Q: What does DFT-PBE give for PtPd$_5$Ge$_3$ (#38)?
A: The density of states within about 0.4 eV of the Fermi level is 0.250 states/eV per atom and the energy of mixing from Pt2Ge and Pd2Ge in the P-62m structure is -15.28 meV/atom.

Task: estimate the revPBE result for the C40 moly disilicide (0001) surface (8.8 Å film) (remark: doubtful: it includes the strain energy of another functional's geometry).
Answer: surface energy 1.9 J/m²

Q: What does r²SCAN+D3(BJ)-ATM give for the CaKCO$_3$F (11-20) surface (#187) (7.7 Å film)?
A: The electron affinity is 1.4 eV.

Task: estimate the PET-OMAD-S (machine-learned potential) result for neutral antisite Re on the W sublattice in ReW$_3$ (#223) (32-atom cell, Re-rich).
Answer: formation energy 0.1 eV

As measured, undoped ZnTe (cubic, F-43m) has a band gap of 2.2 eV (298 K).
Task: estimate the DFT-PBE result for As substituting for Te in sphalerite zinc telluride (25% As).
Answer: theoretical widest gap near the Fermi level 1.133 eV and theoretical gap between filled and empty levels 0.000 eV

Q: What does DFT-r2SCAN give for the ordered Ge$_{0.5}$SiSn$_{0.5}$C (100) surface (#119) (3.5 Å film)?
A: The theoretical band gap is 0.5 eV.

Task: estimate the revPBE result for ordered Sc$_{0.5}$Al$_{0.25}$In$_{0.25}$N (#25).
Answer: theoretical band gap 1.3 eV

Task: estimate the DFT-PBEsol result for a neutral vacancy on the Te sublattice in a sheet of TiSTe (under +3% of biaxial strain in its plane, 36-atom cell) (remark: doubtful).
Answer: work function 5.1 eV